First-principles data

According to r2SCAN with spin–orbit coupling, holes in YAgSe2 (P-421m) has a Seebeck coefficient at 600 K (doping 1e+18 per cm³) of 515 μV/K, a Seebeck coefficient at 600 K (doping 1e+19 per cm³) of 319 μV/K, a Seebeck coefficient at 600 K (doping 1e+20 per cm³) of 145 μV/K and a Seebeck coefficient at 600 K (doping 1e+21 per cm³) of 95 μV/K.
According to HSE06 with spin–orbit coupling, conduction-band electrons in ordered Hg₀.₅Cd₀.₅S (P3m1, no. 156) has a Seebeck coefficient at 600 K (doping 1e+18 per cm³) of -311 μV/K, a Seebeck coefficient at 600 K (doping 1e+19 per cm³) of -138 μV/K and a Seebeck coefficient at 600 K (doping 1e+20 per cm³) of -44 μV/K.